Crystal, Symmetry, Theory, Result
trigonal Ge4 Pd1 Ti7, #164, HSE06, calculated bandgap energy 0.00 eV
rhombohedral Co1 Rh1 Sn1 Ti1, #160, PET-OMat-S (machine-learned potential), bulk elastic modulus 169 GPa